CsCa8Ga9Ta2Si6TeO42 [P1] by r2SCANh -> density 4.61 g/cc, formation energy with respect to competing phases 26 meV per atom
NaOH·H2O [P2_1/c] by r2SCAN+rVV10 -> density 1.79 g/cc, formation energy with respect to competing phases 8 meV per atom, energy of cohesion 3.60 eV per atom; vs experiment: NaOH(H2O) (Pbca): density = 1710 kg/m³, or 1.71 g/cm³
LuAu3O6 [C2/m] by r2SCAN meta-GGA -> density 10.30 g/cc, formation energy with respect to competing phases -25 meV per atom, energy of cohesion 4.28 eV per atom
Ru5ZnAl7 [Cmmm] by r2SCAN meta-GGA -> density 7.17 g/cc, formation energy with respect to competing phases 52 meV per atom, energy of cohesion 5.13 eV per atom, DOS at EF 0.32 per eV per atom
trigonal iridium ditelluride by r2SCAN+rVV10 -> density 10.15 g/cc, formation energy with respect to competing phases 36 meV per atom, energy of cohesion 4.46 eV per atom, DOS at EF 0.57 per eV per atom; vs experiment: density = 10.3 g/cm³ (X-ray density)
Ni6GaTe2 [Cmmm] by r2SCAN meta-GGA -> density 8.72 g/cc, formation energy with respect to competing phases 132 meV per atom, energy of cohesion 4.04 eV per atom, DOS at EF 0.64 per eV per atom
CsScHf3N5 [R3m] by r2SCAN+rVV10 -> density 9.58 g/cc, formation energy with respect to competing phases 37 meV per atom, energy of cohesion 6.69 eV per atom, DOS at EF 0.13 per eV per atom
Ba2HfTaO6 [Fm-3m] by r2SCAN meta-GGA -> density 8.58 g/cc, energy of cohesion 6.93 eV per atom, DOS at EF 0.209 per eV per atom
C2F4 [P21/c] by r2SCAN+rVV10 -> density 2.39 g/cc, formation energy with respect to competing phases 428 meV per atom, energy of cohesion 4.40 eV per atom
PdWO4 [C2/c] by r2SCAN+U -> density 5.95 g/cc, formation energy with respect to competing phases 149 meV per atom
TlO(OH) [R3m] by r2SCAN+rVV10 -> density 8.02 g/cc, formation energy with respect to competing phases 45 meV per atom, energy of cohesion 3.49 eV per atom
tungsten triboride [P6_3/mmc] by r2SCAN meta-GGA -> density 9.81 g/cc, formation energy with respect to competing phases 7 meV per atom, energy of cohesion 6.94 eV per atom, DOS at EF 0.08 per eV per atom
Cu3Sn2Sb2 [P-3m1] by r2SCAN meta-GGA -> density 7.77 g/cc, energy of cohesion 3.27 eV per atom, DOS at EF 0.37 per eV per atom
TiNbRu2 [Fm-3m] by r2SCAN meta-GGA -> density 9.42 g/cc, energy of cohesion 6.46 eV per atom, DOS at EF 0.838 per eV per atom
La2YO4Br [P4/mmm] by r2SCAN meta-GGA -> density 5.62 g/cc, formation energy with respect to competing phases 96 meV per atom, energy of cohesion 6.59 eV per atom
ScGaS3 [R3m] by r2SCAN+rVV10 -> density 3.31 g/cc, energy of cohesion 4.79 eV per atom
AuMo2N3 [P-6m2] by r2SCAN meta-GGA -> density 10.59 g/cc, formation energy with respect to competing phases 78 meV per atom, energy of cohesion 5.20 eV per atom, DOS at EF 0.32 per eV per atom
In2Ga4O9 [P6_3/mcm] by r2SCAN meta-GGA -> density 6.55 g/cc, formation energy with respect to competing phases 25 meV per atom, energy of cohesion 4.77 eV per atom
Li2Ti4N5 [P-3m1] by r2SCAN meta-GGA -> density 4.56 g/cc, energy of cohesion 5.78 eV per atom, DOS at EF 0.259 per eV per atom
GeSb6Te2 [P-3m1] by r2SCAN+D4 -> density 6.67 g/cc, formation energy with respect to competing phases 65 meV per atom, DOS at EF 0.67 per eV per atom
CuGa2Al2Sb3Te2 [I-4m2] by r2SCAN meta-GGA -> density 5.13 g/cc, formation energy with respect to competing phases 15 meV per atom, energy of cohesion 3.20 eV per atom
Rb2HgSe2 [C2/m] by r2SCAN+rVV10 -> density 4.44 g/cc, formation energy with respect to competing phases 26 meV per atom, energy of cohesion 2.54 eV per atom
CoCu2Ga7 [P4/mnc] by r2SCAN meta-GGA -> density 7.66 g/cc, formation energy with respect to competing phases 54 meV per atom, energy of cohesion 3.32 eV per atom, DOS at EF 0.27 per eV per atom
NbAsO4 [P21/c] by r2SCAN+rVV10 -> density 4.82 g/cc, formation energy with respect to competing phases -2 meV per atom, energy of cohesion 5.79 eV per atom